## CdI2-type hafnium disulfide, N_S center, site fraction 1/18
r2SCAN+D3(BJ) results
unit cell dimension a: 3.616 Å
lattice constant c: 5.763 Å
mean distance between the dopant and its 3 nearest neighbours: 2.041 Å
volumetric strain based on volume per atom: -2.720 %

## C40 chromium disilicide(0001) surface, film 6.4 angstroms in thickness
DFT-PBEsol results
remark: doubtful
vacuum work function: 4.28 eV
experimental value: CrSi2 (C40, P6222): work function 3.9 eV

## Ta2VC3 (I4/mmm), Nb substituting for Ta, 10% Nb
DFT-PBE results
remark: doubtful: the cells may differ in a second way, such as a distortion that only some of them made, so their differences needn't come from the stated change
average DOS within approximately ±0.4 eV of the Fermi level: 0.411 states/eV per atom

## Ni2GaSb(100) surface (Pmn21, No. 31), film 7.3 angstroms in thickness
DFT-PBE results
average DOS within approximately ±0.2 eV of the Fermi level: 0.724 states/eV per atom

## Ag2PdSn (Pmmn, No. 59)
DFT-r2SCAN results
unit cell dimension a: 4.730 Å
b-axis lattice constant: 5.687 Å
lattice constant c: 5.272 Å
mass density: 10.32 g/cm3
average nearest-neighbour interatomic distance: 2.816 Å
shortest interatomic distance: 2.807 Å

## B2 nickel monoaluminide, neutral H_i center, calculated in a cell of 32 atoms
DFT-r2SCAN results
average DOS within approximately ±0.4 eV of the Fermi level: 0.377 states/eV per atom

## double perovskite cesium silver indium bromide (Fm-3m, No. 225), neutral V_In center, calculated in a cell of 40 atoms
DFT-r2SCAN results
remark: doubtful: the moment doesn't fit the electron count, so bands are partly filled on this k-mesh
cell spin magnetic moment: 1.75 μ_B
largest local magnetic moment (spin contribution): 0.168 μ_B

## HfTiSe2Te2 (P2/m, No. 10), Br_Se center, site fraction 1/8
optB88-vdW results
energy of substitution: -0.46 eV

## ordered W0.5Mo0.5Si2(010) surface (Cmmm, No. 65), film 15.7 angstroms in thickness
optB88-vdW results
average DOS within approximately ±0.2 eV of the Fermi level: 0.281 states/eV per atom

## Rh3Si2(0001) surface (P-3m1, No. 164), film 5.0 angstroms in thickness
DFT-PBEsol results
average DOS within approximately ±0.2 eV of the Fermi level: 0.573 states/eV per atom

## ordered Ga0.2Al0.8P (R3m, No. 160)
DFT-HSE06 results
computed direct gap Eg,dir: 3.010 eV

## C14 HfAl2(10-10) surface, film 9.0 angstroms in thickness
DFT (LDA) results
computed bandgap: 0.00 eV

## L12 ZrIr3(111) surface (Pm-3m, No. 221), film 4.6 angstroms in thickness
DFT-PBE results
vacuum work function: 4.38 eV

## θ-alumina(110) surface, film 8.6 angstroms in thickness
DFT-PBEsol results
VBM depth below vacuum: 6.58 eV

## MnPtSb, (110) film, thickness: approx. 11 Å
DFT-PBE results
vacuum work function: 4.55 eV

## nickel bromide (R-3m, No. 166), sheet, 1 layer thick
r2SCAN+rVV10 results
VBM depth below vacuum: 6.61 eV